Cu<sub>5</sub>O<sub>2</sub>(AsO<sub>4</sub>)<sub>2</sub> (P-1) by r2SCAN+U => largest atom-resolved magnetic moment 0.70 μ_B, J<sub>s</sub> 0.00 T, energetic preference for ferromagnetism over the lowest-lying alternative ordering -12 meV per magnetic atom